tetragonal TlKH₂I₄ (I422) / r²SCAN+SOC / formation energy -0.70 eV per atom
rhombohedral BiSc₂AsO₆ (R3m) / r²SCAN+D3(BJ) / formation energy -2.55 eV per atom
tetragonal PtNb₂Zr (P4₂/mmc) / MS1 (remark: doubtful: it includes the strain energy of another functional's geometry) / formation energy -0.53 eV per atom
trigonal Nb₄Ti₂C₃ (P3̄m1) / LDA / formation energy -0.58 eV per atom
monoclinic Sr₆Te₂S₃Se (C2) / r²SCAN+D4 (remark: doubtful: it includes the strain energy of another functional's geometry) / formation energy -2.29 eV per atom
tetragonal Na₂CsBN₂ (I4/mmm) / LDA / formation energy -0.89 eV per atom
tetragonal InSc₂Y₃N₆ (P4/mmm) / r2SCAN / formation energy -1.64 eV per atom
VNi2Zn (P4/mmm) / HSE06 (remark: doubtful: it includes the strain energy of another functional's geometry) / formation energy -0.17 eV per atom
rhombohedral NiPt₃Hf₄Ge₄ (R3m) / r2SCAN / formation energy -0.98 eV per atom
monoclinic PbMgSr₂S₄ (P2/m) / rev-vdW-DF2 (remark: doubtful: it includes the strain energy of another functional's geometry) / formation energy -1.66 eV per atom
tetragonal OsYGe₃ (I4mm) / PET-MAD-S 1.6 (machine-learned potential) / formation energy -0.39 eV per atom
rhombohedral TlOsCl₆ (R3̄m) / PBEsol / formation energy -0.64 eV per atom
tetragonal InZn₂Y₃ (P4/mmm) / rev-vdW-DF2 (remark: doubtful: it includes the strain energy of another functional's geometry) / formation energy -0.45 eV per atom
orthorhombic ZnNiHf₄ (Cmmm) / PBEsol / formation energy -0.23 eV per atom
tetragonal GaNi₂V (P4/mmm) / LDA / formation energy -0.30 eV per atom
rhombohedral ordered Cd₀.₅Zn₀.₅Te (R3m) / TM / formation energy -0.32 eV per atom
ZrPt2S2Se4 (C2/m) / HSE06+D3(BJ) / formation energy -0.86 eV per atom
monoclinic Hg₃Zn₂MgS₅Se (Cm) / PET-OMAD-S (machine-learned potential) / formation energy -0.58 eV per atom
tetragonal ordered Mg₀.₅Zn₀.₅Se (I4̄2d) / WC (remark: doubtful: it includes the strain energy of another functional's geometry) / formation energy -0.93 eV per atom
orthorhombic SbGa₂NAs₂ (Imm2) / LAK (remark: doubtful: it includes the strain energy of another functional's geometry) / formation energy 0.08 eV per atom
rhombohedral PdSrBaSi (R3m) / r²SCAN+SOC / formation energy -0.60 eV per atom
CaZn3O4 (R3m) / LDA / formation energy -1.92 eV per atom
tetragonal TaCs₂SI₅ (I4mm) / r²SCAN+rVV10+SOC / formation energy -1.43 eV per atom
trigonal Al₃In₃Sb₂As₄ (P3m1) / MACE-MPA-0 (machine-learned potential) / formation energy -0.25 eV per atom
monoclinic PbZn₂SeS₃ (Cm) / PET-MAD-S 1.6+D3(BJ) (machine-learned potential) / formation energy -0.62 eV per atom
monoclinic PtCu₄ (C2/m) / rev-vdW-DF2 (remark: doubtful: it includes the strain energy of another functional's geometry) / formation energy -0.09 eV per atom
BaHfSiO5 (C2/c) / SevenNet-0+D3(BJ) (machine-learned potential) / formation energy -3.28 eV per atom
tetragonal CuSr₂N₂ (I4/mmm) / HSE06 (remark: doubtful: it includes the strain energy of another functional's geometry) / formation energy -0.28 eV per atom
cubic Zn₄RhSc (F4̄3m) / BLYP / formation energy -0.60 eV per atom
orthorhombic AlSc₂Y₃N₆ (Cmmm) / PBEsol / formation energy -1.65 eV per atom
Pd8Al (I4/mmm) / HSE06 / formation energy -0.39 eV per atom
monoclinic Ga₄La₄SeS (C2/m) / r2SCAN / formation energy -1.47 eV per atom